Formula; Symmetry; System; Functional; Remark; Result
O vacancy with added S near the amorphous SiO2/amorphous InGaZnO4 interface (model 2); -; in the amorphous SiO2, 1.7 Å away from interface 1; HISS; "one site in one model; shallow levels aren't counted"; "stable charge state q at E_F = E_V (amorphous InGaZnO4) 2 e; most stable charge state when E_F lies at the CBM of a-InGaZnO4 0.00 e"
P42/nmc ZrO2 containing 6.25 cation% Gd, 6.25 cation% Sc and compensating vacancies on 3.12% of O sites; -; fully relaxed, single Zr28Gd2Sc2O62 SQS; GGA-PBEsol; "the same calculation in r2SCAN+rVV10 missed its lab check; a more distorted form of the stress-free polar phase is lower"; ΔE relative to the polar Pca2_1 phase -21.6 meV per formula unit
cobalt metal (Co); #225; freestanding 0.2-nm-thick (111)-oriented thin film, 1-atomic-layer slab, [1-21] transport direction, 300 K; RPBE on rescaled PBEsol geometries; not checked against measurements; "ballistic-limit G/W 7.70 G₀/nm; conductance per unit cross-section in the ballistic limit 2.91 ×10¹⁵ S/m²; ratio of ballistic conductance per cross-sectional area to that of the bulk 1.83; conductivity relative to bulk at the same constant relaxation time 2.02; majority-spin fraction of the ballistic conductance 20 %"
O interstitial in an amorphous HfO2 stack between TiN(111) electrodes with 5.2 nm⁻² excess O; -; 1.3 Å from the terminating plane of the electrode at interface 2, density per area 8.6×10¹³ cm⁻²; r²SCAN; "one site in one model; the defect moves or rebonds away from this site; includes a wider rearrangement of the stack; only its sign was checked against measurements"; electron barrier shift (positive for an increase in effective work function) 0.37 eV
decomposition of surface-bound SiCl2 to surface-bound SiCl and Cl on Mo(110) with 14.3 coadsorbed Si atoms per nm²; -; supercell area of 1.12 nm²; RPBE//rev-vdW-DF2; "not checked against measurements; the surface itself rearranges; the layer rearranges into a higher form than its reference, and a lower one may exist"; ΔE_rxn (species adsorbed separately) -0.33 eV
α-quartz silicon dioxide; -; Ag-on-Si substitution, charge 0, spin 1/2, about C2 symmetry, nucleus: Ag with 4 O at 1.89 to 2.05 Å, part of the defect, 2.05 Å from the atom with the most spin; HSE; "transition-metal guests' couplings missed their lab check; HSE06, which gave the structure, may spread the hole too far; the orbital term is left out, and may be large"; (A_∥ − A_iso)/2 for ¹⁰⁷Ag 24.8 MHz
polar Pca2₁ phase of ZrO2 with 6.25 cat.% Gd and compensating vacancies on 1.56% of O sites; -; (001) epitaxial film, biaxial strain of +1%, alloy modelled by one Zr30Gd2O63 SQS, spatially uniform switching by oxygen transit through the metal planes, via Pbcm; HSE06 on r²SCAN+rVV10 geometries; 4f levels left out; calculated band gap E_g (at the transition state) 4.54 eV
amorphous Si3N4 surface with 4.3 NH2 nm⁻² and 4.3 NH nm⁻²; -; "reaction [C4H10N]H* + Ru(EtCp)2 → [C4H10N]Ru(EtCp)* + EtCpH (Ru(EtCp)2 = bis(ethylcyclopentadienyl)ruthenium) at a full inhibitor layer of butylamine (bound by BuNH2 → C4H11N*; 1.7 per nm²), less one molecule per cell,, A = 1.16 nm², P = 10 Pa"; transition-state theory on HSE06-D3(BJ)//r²SCAN+rVV10; "not checked against measurements; from a constrained structure, not a true saddle; its edge-sharing tetrahedra may be unusually reactive; one patch of a glass that a learned potential made; the final products' energy is unknown; the slab has a lower form; with estimated vibrations"; "log10(r_net / s⁻¹) per site at 150 °C, competing reactions neglected -47.9; log10(r_net / s⁻¹) per site at 250 °C, competing reactions neglected -39.0; log10(r_net / s⁻¹) per site at 350 °C, competing reactions neglected -33.0"
amorphous InGaZnO4 surface at a coverage of 6.9 OH per nm²; -; "O atom (in MoO2; bonded to Mo; accepting an H bond from O; one of 2 alike) of the adsorbed product of the step O-H* + O-MoO2Cl* → (O)2MoO2* + HCl (earlier: MoO2Cl2 binds at O-H and loses Cl as HCl), 0.86 nm⁻² coverage"; HSE06 ΔSCF on r²SCAN+rVV10 geometries; "not checked against measurements; one small patch, and a learned potential made the glass; the surface is metastable, as it has a lower form; the product may have lower forms"; O 1s XPS chemical shift referenced to the O atom bonded to Mo in the free MoO2Cl2 molecule -3.06 eV
otherwise H-covered Si(001)-2×1; -; reaction F* + H* → HF(g) (recombinative desorption) at the two atoms of one dimer (Ge-F and Ge-H), 2.36 nm² cell; rev-vdW-DF2//r²SCAN+rVV10; not checked against measurements; "E_rxn to fully separated products 1.54 eV; ΔE_r to the adsorbed product state, prior to desorption 1.28 eV; desorption energy of the gaseous product 0.25 eV"
Cl on O's site in amorphous In-Zn oxide (In:Zn = 1:5); -; at an O site originally bonded to Zn at 1.98 Å, Zn at 2.01 Å, In at 2.16 Å, In at 2.23 Å, Fermi level at the conduction band minimum, against ½Cl2 and ½O2; HISS; "a learned potential made the glass; not checked against measurements; one site in one model"; charged-state formation energy (q = +1) 1.50 eV
amorphous Ga2O3; -; "H atom (neighbours Ga at 1.58 Å (which has 3 O); nearest O at 2.54 and 2.59 Å) at an O vacancy holding two H (charge +1; as one H on metal and a hydroxyl; the missing O was bonded to 3 Ga; nearest metals Ga at 2.0 Å, Ga at 2.2 Å, Ga at 2.6 Å, Ga at 2.7 Å and Ga at 2.9 Å)"; LAK on r²SCAN geometries; "not checked against measurements; a learned potential made the glass; this form is never the stable one in HSE06"; "¹H Fermi contact hyperfine coupling 20.9 MHz; principal value of A(¹H) with the smallest magnitude 18.9 MHz; intermediate-magnitude principal value of the ¹H hyperfine tensor 19.0 MHz; principal value of A(¹H) with the largest magnitude 24.7 MHz"
Ti:HfO2 in the antipolar Pbca phase, 6.25 cation% Ti; -; epitaxially strained to the (001) plane of the polar phase at -1% biaxial strain, in its own lowest-energy orientation, single Hf30Ti2O64 SQS; r²SCAN; not checked against measurements; "pseudocubic short-axis length 4.961 Å; intermediate pseudocubic lattice parameter 5.065 Å; maximum pseudocubic lattice parameter 5.190 Å"
InP (F-43m) with C replacing 3.7% of the In atoms (7.3×10²⁰ cm⁻³); -; periodic array of neutral dopants, at the undoped r2SCAN+rVV10 lattice, site symmetry 3m, no spin-orbit coupling; TASK on r²SCAN geometries; "not checked against measurements; another form is close in energy, and other methods may prefer it; one dopant per cell can't show mixed charge states"; number of mobile carriers per dopant in the bands of the host 0.00
defect complex of Sn_In and H near the interface of amorphous HfO2 on amorphous In2O3; -; in the amorphous In2O3, 6.6 Å away from interface 1; r²SCAN; "one site in one model; this method missed its lab check"; "O-H bond distance, charge state +2 0.995 Å; harmonic-approximation O-H stretch wavenumber ν̃ at q = +2 3049 cm-1; anharmonic O–H stretching frequency, charge state +2 2632 cm-1; harmonic ν̃(O–D) for defect charge +2 2219 cm-1; O-D stretch frequency including anharmonicity, defect charge +2 2004 cm-1"
rutile TiO2 with 2 Y_Ti and 1 V_O per 8-f.u. cell; -; lowest-energy configuration found, zero stress, space group Imm2; r²SCAN+rVV10; not checked against measurements; "fractional contribution of oxygen to the valence band edge 0.99; normalized projection of the CBM onto Ti atoms 0.93; normalized projection of the CBM onto O atoms 0.06"
Ti2AlC; #194; interstitial Si diffusion; optB86b-vdW on r²SCAN geometries; not checked against measurements; "migration barrier within the (001) plane 0.23 eV; E_m (3D), upper bound 6.30 eV; solution energy at the highest saddle point, relative to bulk Si 0.32 eV"
β-ZrF4(100) with one extra ZrF4 unit; -; reaction Zr(C2H5)* + 3 F* → ZrF3(C2H5)(g) at the added Zr atom (originally bonded to 6 F), 1.54 nm² supercell; rev-vdW-DF2//r²SCAN+rVV10; not checked against measurements; ΔE_des of the etch product 1.65 eV
Si dangling bond (backed by two O and one Si) with added O near the interface of SiO2 on Si(110); -; in the amorphous SiO2, 1.4 Å away from interface 1; HISS; "one site in one model; shallow levels aren't counted; a lower structure may be missing; the passivant also bonds to other atoms"; defect charge stable across the Si bandgap -1 e
gaseous ScMe; -; name: methylscandium; CCSD(T)//ωB97X-D3(BJ); not checked against measurements; "adiabatic IP 6.45 eV; vertical electron affinity 0.42 eV; AEA 0.55 eV; VDE (anion) 0.69 eV"
otherwise H-covered 4H-SiC(000-1); -; reaction H(g) + CH3* → CH2* + H2(g) (abstraction by a radical) at a surface C atom, H bonded to a neighbouring C, A = 0.98 nm² per cell; r²SCAN+rVV10; -; "ZPE correction to the activation barrier, relative to the adsorbed state -0.08 eV; difference in zero-point energy between the transition state and the separated reactants -0.06 eV; zero-point correction to E_ads before reaction 0.03 eV; zero-point correction to ΔE_rxn, from the separated reactants to the separated products -0.12 eV"
hydrolytic cleavage of the silicon–nitrogen bond of the SiCN model compound Si(NH2)3-N(CH3)SiH3 by H3O⁺ in aqueous acid; -; +3 explicit H2O, 1 M etchant, associative route, 2nd alternative to the lowest route found; ωB97M-V/SMD//B3LYP-D4; "this method missed its lab check; ωB97M-V's Si-N barriers are far below those from measured etch rates"; effective activation Gibbs energy at 25 °C (maximum rise above the lowest preceding minimum, reactants included) 72.5 kJ/mol
F⁻ attack on a Si(OSiH3)2F-OSiH3 cluster representing SiO2 with Si–O bond rupture in aqueous medium; -; plus 3 explicit H2O, etchant conc. 1 M, proceeding associatively; ωB97M-V/C-PCM//B3LYP-D4; this method missed its lab check; "effective activation Gibbs energy at 25 °C (maximum rise above the lowest preceding minimum, reactants included) 78.2 kJ/mol; log10 of the Eyring rate constant per bond (s⁻¹) at 25 °C and 1 M etchant -0.9"
dissociation of NiO(Me-amd)* into Ni(Me-amd)* and O* on the Ni(111) surface; -; Me-amd: N,N'-dimethylacetamidinate; RPBE//rev-vdW-DF2; this method puts whole depositions too far uphill; ΔE_rxn (species adsorbed separately) -0.07 eV
Al6Re; #63; randomly distributed substitutional Al on Re sites, defect-to-lattice-site ratio 6.1:100, corresponding to 43% of the rhenium positions; LDA on PBEsol geometries; the perfect host distorts too; density of states at the Fermi level 0.37 states/(eV atom)
bixbyite In2O3; Ia-3; Bi on In's site, in its lowest form at each charge; HSE; not checked against measurements; "minimum principal component of the elastic dipole tensor for q = 0 (positive = expansive) 8.3 eV; intermediate principal elastic dipole component, charge 0 (sign convention: positive = expansive) 10.4 eV; maximum eigenvalue of the elastic dipole tensor P_ij for q = 0 (positive = expansive) 11.7 eV"
amorphous In-Ga-Zn oxide (In:Ga:Zn = 4:1:1); -; "In atom (neighbours O at 2.05, 2.10, 2.12, 2.14 and 2.18 Å; nearest metal Zn at 2.99 Å; 2.8 Å from the defect) at interstitial H (charge 0; as H on metal; nearest metals Zn at 2.0 Å, In at 2.2 Å, Zn at 2.6 Å, In at 2.8 Å and In at 3.1 Å)"; r²SCAN; "a learned potential made the glass; the structure isn't a minimum in HSE06; this form is never the stable one in HSE06"; "integrated s spin density within the atom's PAW sphere -0.002 electrons; l = 1 projected spin population in the atom's PAW augmentation sphere -0.003 electrons; d-projected spin population within the atomic PAW sphere -0.001 electrons"
C at the Cu Σ11 (332) symmetric tilt GB with [1-10] tilt axis (fcc); -; one segregated atom for every 1.20 nm² of boundary; GGA-PBEsol; only its sign in r2SCAN was checked against measurements; Rice-Wang change in work of separation per solute atom, solute at its most stable site on either fracture surface (negative if embrittling) 0.39 eV
a-HfO2 with a surface OH coverage of 6.7 per nm²; -; reaction OH* + PhCOOH → C7H5O2* + H2O (PhCOOH = benzoic acid), A = 1.19 nm², P = 10 Pa; transition-state theory on r²SCAN+rVV10; "this method missed its lab check on sticking probabilities; no saddle was found; one patch of a glass that a learned potential made; other bonds change too; the product can fall back, so it assumes a further step that takes 1 s; with estimated vibrations"; "log10(r_net / s⁻¹) per site at 150 °C, competing reactions neglected -0.6; log10(r_net / s⁻¹) per site at 250 °C, competing reactions neglected -0.4; log10(r_net / s⁻¹) per site at 350 °C, competing reactions neglected 0.8; log10(r_net / s⁻¹) per site at 450 °C, competing reactions neglected 1.0"
polar Pca2₁ phase of HfO2 with 9.38 cat.% Be and compensating vacancies on 4.69% of O sites; -; unstressed, one Hf29Be3O61 special quasi-random structure, single-domain, long axis labelled 1, positive 3 along the polarization relative to the fluorite parent phase; r²SCAN; "not checked against measurements; the polar phase is strongly distorted; a more distorted form of the stress-free polar phase is lower"; "elastic stiffness C44 68 GPa; elastic stiffness C55 59 GPa; elastic stiffness C66 84 GPa"
amorphous indium zinc oxide with an atomic In:Zn ratio of 1:3; -; "Zn atom (bonded to 4 O; 2.84 Å from the defect) at an O vacancy holding two H (charge +2; as one H on metal and a hydroxyl; the missing O was bonded to 3 In and 1 Zn; nearest metals Zn at 2.1 Å, In at 2.1 Å, In at 2.2 Å, In at 2.7 Å and Zn at 2.8 Å)"; r²SCAN; "not checked against measurements; a learned potential made the glass; without the cell's charged background, about 0.2 eV higher per unit of positive charge; with the core hole its sign may differ"; "Zn 1s binding energy shift in the initial-state approximation, relative to the Zn mean in the pristine film 0.17 eV; initial-state Zn 1s core-level binding energy shift relative to the same atom in the defect-free structure -0.29 eV"
gaseous SeEt2; -; name: diethylselenium; binary-encounter-Bethe (BEB) theory on Hartree-Fock orbitals with an ωB97M-V threshold; not checked against measurements; "total cross section for ionization by electron impact at 10 eV 0.594 Å²; total cross section for ionization by electron impact at 12 eV 1.32 Å²; total cross section for ionization by electron impact at 15 eV 2.86 Å²; total cross section for ionization by electron impact at 20 eV 6.28 Å²; total cross section for ionization by electron impact at 30 eV 11.1 Å²; total cross section for ionization by electron impact at 50 eV 14.9 Å²"